Ta substituting for Al at the Σ5 (310)[001] symmetric tilt grain boundary in RhAl with the CsCl structure, solute on the Al site 1.3 Å away from the interface plane, boundary area of 0.84 nm² per solute atom by r2SCAN (remark: not checked against measurements) → ΔE_seg from a substitutional site in bulk RhAl (negative = attractive) -0.23 eV
Mo substituting for Rh at the coincidence interface of RhAl(110) with O-terminated α-quartz SiO2(0001), substituting on the most open Rh site, one solute atom per 1.25 nm², matched at 10:6 surface cells, rotated by 0°, SiO2 strained by 0.9% and -1.1% by r2SCAN (remark: not checked against measurements; an idealized interface, with no sites tried inside the SiO2; the partner has distorted) → ΔE_seg from a substitutional site in bulk RhAl (negative = attractive) -1.93 eV